Calculated properties

GFN1-xTB (tight binding) gives wurtzite boron phosphide in P63mc (uniaxial strain ∥ [11-20]: +3%, transverse dimensions constant) an energy relative to the unstrained structure of 11.43 meV atom⁻¹ and a tension-positive uniaxial stress of 9.895 GPa. DFT (PBEsol) gives orthorhombic TiAgInSn intermetallic in Pmmm a Poisson's ratio (Hill) of 0.337, an isotropic aggregate VP of 4.156 km/s, an aggregate shear-wave velocity VS of 2.063 km/s and a θD from the mean sound velocity of 258.1 K. DFT (PBEsol) predicts that Cs3SO4H in P-43m has a volume per atom of 23.1 Å³ per atom. PET-MAD-S 1.6+D3(BJ) (machine-learned potential) predicts that cubic ordered Zn0.25Hg0.75Te in P-43m has a lowest optical phonon frequency at Γ (imaginary shown as negative) of 23.49 cm^-1.